Computed values

aqueous cleavage of the Si-Ge bond of Si(OH)-Ge at a corner of a ten-atom cage cut from silicon and capped with H, as on a (111) face, with Si elsewhere (a cluster model of SiGe) by OH⁻, 3 additional explicit water molecules, 1 M etchant, direct pathway without adduct formation; r2SCAN-D4/SMD//B3LYP-D4 (remark: this method missed its lab check; the change with temperature is unreliable; ωB97M-V's barriers for Ge and SiGe are far above those from measured etch rates); log10 of the Eyring rate per bond in s⁻¹ (80 °C, 1 mol/L of etchant): 3.1
wurtzite GaN, Mn_Ga–Be_i pair, q = +2, S = 2, approx. Cs point group; PBEsol on HSE06 geometries; net spin on all the Be atoms: 0.02 electrons; net spin on all the Ga atoms: 0.14 electrons; net spin on all the Mn atoms: 3.60 electrons; net spin on all the N atoms: 0.24 electrons
3C-SiC, V_C, overall spin moment 1 μB when the defect charge is +1, 0 μB when it is 0; DFT (r2SCAN) (remark: such barriers missed their lab check, and real ones can be far lower); classical capture barrier from the configuration-coordinate curves (electron capture at charge +1): 0.07 eV; Marcus capture barrier (electron capture at charge +1): 0.07 eV; Marcus capture barrier (hole capture at charge 0): 0.35 eV
hydroxylated α-Al2O3(0001) surface with 15.3 bridging OH groups per nm², band of the antisymmetric C-H stretch of CH2 bonded to C and Ru (2 modes per cell) at the reacting site after the step Ru(dmbd)(CO)3 → Ru(dmbd)(CO)2* + CO (dmbd = 2,3-dimethylbutadiene), A_cell = 1.4 nm²; DFT (PBEsol) (remark: not checked against measurements; the product may have lower forms); infrared intensity (per cell, field normal to the surface): 0.1 km/mol
interstitial H near the interface of amorphous SiO2 on monolayer MoS2, 7.7 Å into the amorphous SiO2 from interface 2, bonded to 1 O at charge +1, bonded to 1 Si at charge -1; HSE06+D3(BJ) (remark: one site in one model; shallow levels aren't counted); stable charge with the Fermi level at the VBM of monolayer MoS2: 1 e; stable charge with the Fermi level at the CBM of monolayer MoS2: -1 e
Σ = 5 (310) symmetric tilt boundary about [001] in fcc copper decorated with substitutional scandium, 0.20 nm² of GB area per Sc atom, stretched perpendicular to the GB plane at 0 K, in-plane lattice parameters fixed, bicrystal of 40 sites, 3.6 Å minimum width, GBs 12 Å apart, strain measured from the undoped bicrystal length, tension taken as positive; RPBE (remark: not fully relaxed); normal stress (at 23.25% strain): 10.6 GPa; normal stress (at 24% strain): 9.9 GPa
monoclinic HfO2 [P21/c], In on Hf's site next to Nb on Hf's site, in its lowest form at each charge; DD-r2SCAN (remark: its two charges lie on unlike sites or axes; not checked against measurements); transition level above valence band (0/-1): 4.40 eV; pressure coefficient of the transition level's height above the valence band (0/-1): 23 meV/GPa; pressure coefficient of the transition level's depth below the conduction band (0/-1): -16 meV/GPa
hydroxylated hexagonal La2O3(0001) at a coverage of 10.0 OH per nm², reaction O-H* + ZrCl4 → O-ZrCl3* + HCl (first ligand exchange), lateral cell area of 1.20 nm²; RPBE//r2SCAN+rVV10 (remark: not checked against measurements; a more strongly bound state lies off this path; other bonds change too); adsorption energy before reaction (negative if bound): -1.79 eV
Ge(100)(2×1) with two H atoms per dimer (one on each Ge), etch step (*Ge)2(*GeH)GeH + Br(g) → (*Ge)2(*GeH)Ge• + HBr(g) (Br• taking H), 1.28 nm² slab model; RPBE//r2SCAN+rVV10 (remark: r2SCAN+rVV10 missed its lab check on barriers; no saddle was found; semilocal DFT tends to lower or remove radicals' barriers; the barrier from the intact adsorbed state is unknown; the path is probably at a poor site); overall barrier (largest rise from any state to a later one, desorption included): 0.00 eV
interstitial W in a-SiCN:H with 21 at.% H, q = 0, cell-to-cell mean; DFT (r2SCAN) (remark: not checked against measurements; the glass is a bond-switching model; the guest binds to a flaw of the glass in some cells; a lower path may be missing; the glass settles at the lowest site, which raises the barrier); barrier to migrate 10 Å from its lowest site: 5.44 eV
C adatom dangling bond above a second-layer C, backed by three Si, near the SiO2/4H-SiC interface on the polar faces, 0.5 Å into the amorphous SiO2 from interface 1, the Si face, (0001), of 4H-SiC against SiO2, total charge +1, reaction: among the atoms of C-H + H on an anion, a step that breaks C-H and C-H and forms C-C, Si-C and H-H; HISS (remark: one path at one site in one model; a more direct path may be much lower; more than one step, with one saddle converged; the same calculation in HSE06 missed its lab check); forward barrier: 3.22 eV
Si2Cl6* → SiCl2SiCl3* + Cl* on Si-terminated C54-TiSi2(111) (8.8 preadsorbed Si/nm²), lateral cell area: 1.36 nm²; rev-vdW-DF2 (remark: not checked against measurements); reaction energy (each species adsorbed separately): -0.64 eV
O-site N in amorphous Ga-Zn mixed oxide ([Ga]:[Zn] = 5:1), mean of the values at the individual sites; HISS (remark: a learned potential made the glass; not checked against measurements, and a related check on crystals missed); transition level below conduction band (+1/-1): 2.02 eV; transition level above valence band (+1/-1): 2.38 eV
HCl-dosed β-Si3N4(0001) (2.7 nm⁻² HCl on 6.0 nm⁻² NH2 and 6.0 nm⁻² NH), one impact of a neutral 25 eV Ar atom, normal incidence, aimed 0.1 Å from the highest Si atom, on a line passing 1.66 Å from H 4.3 Å above the top and 1.73 Å from N 3.3 Å above the top, slab at 0 K, depth measured below the host's highest atom, negative above it; r2SCAN molecular dynamics (remark: one trajectory, not a mean); distance from the projectile to its nearest atom (at 1.2 fs): 2.98 Å; distance from the projectile to its nearest atom (at 7.1 fs): 2.46 Å; distance from the projectile to its nearest atom (at 13 fs): 2.05 Å; distance from the projectile to its nearest atom (at 18.9 fs): 1.88 Å; distance from the projectile to its nearest atom (at 25 fs): 1.98 Å; distance from the projectile to its nearest atom (at 31.2 fs): 2.00 Å
Ru(tmm)(CO)3/O2 thermal ALD process for Ru on Ru(10-11), doses: 10 Pa for 2 s then 100 Pa for 10 s, with 5 s purges, tmm: trimethylenemethane; a mean-field microkinetic model on r2SCAN+rVV10//rev-vdW-DF2 (worse than guessing on published processes) (remark: this model missed its lab check; the model has no sink for the precursor's carbon, so any that stays limits growth; no sign that the precursor is stable; saturation is unsure, as dense layers rebuild the surface); highest temperature of the ALD window (scanned from 50 to 400 °C): 400 °C
the reaction CCHCHCHCHC* → CCHCHCHCC* + H* on Ir(100); optB88-vdW//rev-vdW-DF2 (remark: not checked against measurements); reaction energy (each species adsorbed separately): -0.32 eV
gaseous SnH2(NHMe2), name: (dimethylamine)dihydridotin; binary-encounter-Bethe (BEB) theory on G0W0 levels//ωB97X-D3(BJ) (remark: not checked against measurements); total electron-impact ionization cross section at 8 eV: 0.177 Å²; total electron-impact ionization cross section at 10 eV: 1.11 Å²; total electron-impact ionization cross section at 12 eV: 2.40 Å²; total electron-impact ionization cross section at 15 eV: 4.19 Å²; total electron-impact ionization cross section at 20 eV: 7.46 Å²; total electron-impact ionization cross section at 30 eV: 11.6 Å²
hydroxylated α-cristobalite SiO2(101) (4.9 OH/nm², single silanols), etch step (*O)3Si(NH2) + HF(g) + H2O(g) → (*O)2SiF(NH2) + *OH + H2O(g) (HF breaking the Si-O back bond, with H2O as the proton's relay), 1.63 nm² slab model; rev-vdW-DF2//r2SCAN+rVV10 (remark: r2SCAN+rVV10 missed its lab check on barriers; a proton is already shared or passed in the adsorbed state; other bonds change too); activation barrier (from the adsorbed state): 1.40 eV
zinc-blende GaP [F-43m], As migration by the interstitial mechanism, path: the lowest for long-range travel, charge +1; DFT (r2SCAN) (remark: a rival form or path lies close; not checked against measurements); migration volume (positive if pressure raises the barrier): -1.5 Å³; slope of the migration barrier with tensile biaxial strain in the (001) plane (minimum over orientations): -11 meV/%; slope of the migration barrier with tensile biaxial strain in the (001) plane (maximum over orientations): 38 meV/%; slope of the migration barrier with tensile strain under uniaxial stress along [110] (minimum over orientations): -60 meV/%; slope of the migration barrier with tensile strain under uniaxial stress along [110] (maximum over orientations): 57 meV/%
MgAl2O4 spinel [Fd-3m, #227], W_Al; DD-RSH-CAM; distance from the W atom to its nearest neighbour, O (charge +3): 1.89 Å; displacement of the W atom from the lattice site (charge +3): 0.00 Å; distance from the W atom to its nearest neighbour, O (charge +2): 1.90 Å; displacement of the W atom from the lattice site (charge +2): 0.00 Å; distance from the W atom to its nearest neighbour, O (charge +1): 2.00 Å; displacement of the W atom from the lattice site (charge +1): 0.00 Å
reaction 13/3 ScSi(s) + ScCp2Cl(g) → 1/3 ScCl3(s) + 5 ScH2(s) + 13/3 SiC(s) + 17/3 C(s); RPBE//rev-vdW-DF2 (remark: this method missed its lab check, putting depositions too far uphill); electronic reaction energy: -1.41 eV; reaction free energy with each gas at 1 bar (200 °C): -0.53 eV; reaction free energy with each gas at 1 bar (300 °C): -0.17 eV; reaction free energy with each gas at 1 bar (400 °C): 0.20 eV
ZrSiO4 [I41/amd], N on O's site, net spin 0 μB at charge +1 and 1 μB at charge 0; HISS (remark: one charge is never the lowest (negative U); the same atoms are lower as another defect); mass-weighted displacement ΔQ between the charge states (+1/0): 5.57 amu^½ Å; largest displacement of an atom between the charge states (+1/0): 0.91 Å
amorphous phase of In-Ga-Zn-O with 2:1:3 cation stoichiometry, O atom (bonded to 4 Zn at 1.90 to 1.99 Å), sample 7, generated by quenching, no defect introduced; r2SCAN with semicore states (remark: such values missed their lab check; a learned potential made the glass); quadrupole coupling C_Q of ¹⁷O: 1.63 MHz
CHCCCH adsorbate on Rh(100); detailed balance with unit sticking on RPBE//rev-vdW-DF2 (remark: the same calculation in rev-vdW-DF2 missed its lab check on binding energies); log10 of the desorption rate constant in s⁻¹ (200 °C): -21.3; log10 of the desorption rate constant in s⁻¹ (300 °C): -14.4; log10 of the desorption rate constant in s⁻¹ (400 °C): -9.6
zinc-blende GaAs [F-43m], Mg on Ga's site next to interstitial Li, charge 0, C2v symmetry, local vibrational mode: the highest of 6, shared by the defect's Mg and Li; RPBE at r2SCAN's lattice; harmonic wavenumber (64-site cell, one k-point): 397 cm-1
gas-phase dissociative ionization e⁻ + GeMe3(dmp) → GeMe2(dmp) + CH3⁺ + 2 e⁻, dmp: 3-dimethylaminopropyl; B2GP-PLYP-D3(BJ)//ωB97X-D3(BJ) (remark: not checked against measurements); thermochemical threshold energy at 0 K: 13.11 eV
reaction Si2H6* → 2 SiH3* on Si-terminated NiSi2(111) precovered with 15.6 Si per nm², lateral cell area: 1.15 nm²; harmonic transition-state theory on RPBE//rev-vdW-DF2 (remark: the reactant is unbound in this method, so this means little); log10 of the forward rate constant in s⁻¹ (200 °C): -1.8; log10 of the forward rate constant in s⁻¹ (300 °C): 0.5; log10 of the forward rate constant in s⁻¹ (400 °C): 2.2
pristine MgO(100), band of the antisymmetric C-H stretch of CH3 bonded to Mg and Si (mixed with the antisymmetric C-H stretch of CH3 bonded to Si; 2 modes per cell) at the reacting site after the step SiMe3(NMe2) → SiMe3* + NMe2*, A_cell = 1.4 nm²; r2SCAN+rVV10 (remark: not checked against measurements; the product may have lower forms); infrared intensity (per cell, field normal to the surface): 5.6 km/mol
Hf(NH3)Br4* fragmentation step giving HfBr4* + NH3* on a HfN(100) slab with an Hf/N mixed termination; rev-vdW-DF2 (remark: this method missed its lab check; a stray imaginary mode, so a lower structure may lie near; no saddle was found on the path); energy of the proposed path's top above the adsorbed reactant: 1.03 eV
ordered Hf0.5Zr0.5O2 [Pc, #7], Al_Zr–W_Hf pair, polar orthorhombic phase, Hf and Zr in alternate (001) planes, charge 0, spin 1/2, about C1 symmetry, nucleus: Zr with 7 O at 2.03 to 2.31 Å, 3.45 Å from the atom with the most spin; hybrid DFT (HSE06) (remark: hardly checked against measurements for such a metal; the isotropic part is numerically unsure by about 3 MHz; the isotropic part lacks core polarization); principal ⁹¹Zr hyperfine value (smallest in size): -7.91 MHz; principal ⁹¹Zr hyperfine value (middle in size): -8.65 MHz; principal ⁹¹Zr hyperfine value (largest in size): -9.93 MHz
amorphous In-Ga oxide (In:Ga = 1:1), O atom (bonded to 1 In and 2 Ga; 3.05 Å from the defect) at interstitial H (charge -1; as a hydroxyl; nearest metals Ga at 2.6 Å, In at 2.7 Å, In at 2.9 Å, In at 2.9 Å and Ga at 2.9 Å); LAK on r2SCAN geometries (remark: such values missed their lab check; a learned potential made the glass; metals trap two of the electrons, and in HSE06 such forms are almost never as stable as charge +1); quadrupole coupling C_Q of ¹⁷O: 4.50 MHz
O vacancy with added NH near the interface of amorphous HfO2 on amorphous SiO2, distance from interface 1 into the amorphous HfO2: 1.2 Å; DFT (r2SCAN) (remark: one site in one model; a metastable level in HSE06; the passivant doesn't stay bonded at the defect; the defect moves or rebonds away from this site; includes a wider rearrangement of the stack; an unsure charge correction; the same calculation in HSE06 missed its lab check); transition level above valence band of amorphous HfO2 (+4/+3): 1.08 eV